First-principles data

With MACE-MPA-0 (machine-learned potential), we obtain for Hf2ZrTaO8 (Pmm2, orthorhombic) a lowest Γ-point phonon frequency excluding acoustic modes (imaginary reported as negative) of 25.45 1/cm.
Calculations on FePd2Ni (P2/m, monoclinic) with PET-OMat-S (machine-learned potential) yield an enthalpy of formation of 0.0 eV per atom.
Calculations on He (Im-3m) with r2SCAN+D3(BJ) yield a computed energy band gap of 18.2 eV.
Calculations on Ag2CdCl4 (C2/m) (on the lattice of K2CdCl4) with PBEsol+D3(BJ) yield an effective mass of electrons of 0.42 m_e.
Calculations on CH3F2NOS (P-1, triclinic) (under biaxial strain of +2% in the (100) plane, other dimensions fixed) with r2SCAN+D3(BJ) yield an E(ε) − E(0) of 0.573 meV atom⁻¹ and an average in-plane normal stress (+ tensile, − compressive) of 0.380 GPa.
With SCAN, we obtain for HfPdCdAl (F-43m, cubic) a volume per atom of 17 Å³ per atom.
With SevenNet-0 (machine-learned potential), we obtain for W2RhAl3 (R-3m) a compression modulus of 203 GPa.
With SevenNet-0 (machine-learned potential), we obtain for MgTaPt6 (P4/mmm) a volume per atom of 16 Å³ per atom.
With MS0, we obtain for Pb4Sn3S7 (R3m, rhombohedral) (remark: doubtful: it includes the strain energy of another functional's geometry) an enthalpy of formation of -0.4 eV per atom.
With PET-OMat-S (machine-learned potential), we obtain for Ru2Co5Ni3 (P3m1) a volume per atom of 12 Å³ per atom.
Calculations on CN (Pnnm, orthorhombic) with HSE06 hybrid DFT yield a computed minimum direct band gap of 6.067 eV.
With mTASK, we obtain for HfO2 (P42/nmc) a computed energy band gap of 6.3 eV. In experiments on HfO2 (monoclinic, P21/c), the band gap is 5.8 eV.
With mBEEF, we obtain for HfCoSi (Pnma, orthorhombic) (shear strain of +5.4% between the [001] and [100] directions) a computed energy band gap of 0.0 eV.
Calculations on Zr4Pt7Ge6 (Im-3m, cubic) with TPSS (remark: doubtful: it includes the strain energy of another functional's geometry) yield an enthalpy of formation of -0.8 eV per atom.
Calculations on WIrCo2 (Cmcm, orthorhombic) (+0.8% biaxial strain parallel to (010)) with r2SCAN meta-GGA yield a net magnetization of 0.4 μB per atom.
Calculations on NbAg2 (Immm) with WC yield a volume per atom of 17 Å³ per atom.